## zinc-blende AlP in F-43m, (110) surface, 3.9 Å film
GGA-PBE results
CBM depth below vacuum: 3.76 eV

## PtS2 (platinum disulphide) in P-3m1, trigonal, two-dimensional structure, 3-layer stack
PBE+D3(BJ) results
CBM depth below vacuum: 4.81 eV

## HfO2 (hafnium(IV) oxide), (100) surface slab, thickness of about 8 Å, with substitution of the outermost O by S
GGA-PBEsol results
CBM depth below vacuum: 5.06 eV

## InTe in P63/mmc, sheet, 1 layer
LDA results
CBM depth below vacuum: 4.01 eV

## β-H2CdO2, two-dimensional structure, 3-layer stack
HSE06@PBE results
CBM depth below vacuum: 2.16 eV

## InGaNAs(11-20) slab in R3m, rhombohedral, 3.6 Å thick layer
GGA-PBEsol results
CBM depth below vacuum: 3.58 eV

## SiSn(0001) slab in P-6m2, hexagonal, 7.0 Å film with H-terminated surfaces
SCAN results
CBM depth below vacuum: 3.97 eV

## In2Si2O7 (indium pyrosilicate) in C2/m, monoclinic, (110) face, 5.2 Å thick layer
LDA results
CBM depth below vacuum: 5.63 eV

## 1T-hafnium(IV) sulfide in P-3m1, trigonal, two-dimensional structure, 5-layer stack
HSE06@PBE results
CBM depth below vacuum: 4.86 eV

## CdCl2-type nickelous iodide, two-dimensional structure, 1L
LDA results
remark: not the ground state
CBM depth below vacuum: 5.11 eV

## InBP2(11-20) slab in R3m, rhombohedral, 7.3 Å thick layer
GGA-PBEsol results
CBM depth below vacuum: 4.48 eV

## anatase titanium(IV) oxide(110) slab in I41/amd, tetragonal, 5.3 Å thick layer
GGA-PBEsol results
CBM depth below vacuum: 4.36 eV
observed: TiO2 (anatase, I41/amd): electron affinity 4.1 eV (conduction band minimum relative to vacuum)

## PbSnS2(10-10) slab in R-3m, rhombohedral, 5.9 Å thick layer
HSE06@PBE results
CBM depth below vacuum: 3.81 eV

## greenockite (cadmium monosulfide), (11-20) face, 10.3 Å thick layer
HSE06@PBE results
CBM depth below vacuum: 4.05 eV
observed: CdS (P63mc): electron affinity 4.5 eV (approximate value)

## zinc-blende BP in F-43m, (110) surface, 8.0 Å film
WC results
CBM depth below vacuum: 4.97 eV

## Al4In2Te3Se3, two-dimensional structure
GGA-PBEsol results
remark: doubtful
CBM depth below vacuum: 3.72 eV

## SnGeO4(100) slab in I-4m2, tetragonal, 7.8 Å thick layer
RPBE results
CBM depth below vacuum: 4.85 eV

## hexagonal-diamond Ge in P63/mmc, (10-10) surface, 13.8 Å film, hydrogen-capped
HSE03 results
CBM depth below vacuum: 3.50 eV

## zinc-blende SiGe(110) slab, 11.8 Å film with H-terminated surfaces
LDA results
CBM depth below vacuum: 3.70 eV

## ScGaO3(100) slab in Pnma, orthorhombic, 5.4 Å thick layer
GGA-PBE results
CBM depth below vacuum: 3.46 eV

## HfPtS4 in P2/m, monoclinic, two-dimensional structure, 1L
HSE06@PBE results
remark: doubtful: the cell's symmetry or starting geometry may have kept it from a lower structure
CBM depth below vacuum: 4.92 eV

## NbVN2(11-20) slab in P3m1, trigonal, 6.1 Å thick layer
GGA-PBE results
CBM depth below vacuum: 3.98 eV

## Al2PAs(11-20) slab in R3m, rhombohedral, 5.9 Å thick layer
r²SCAN results
CBM depth below vacuum: 5.12 eV

## B2 caesium chloride(110) slab, 14.4 Å thick layer
revPBE results
CBM depth below vacuum: 0.88 eV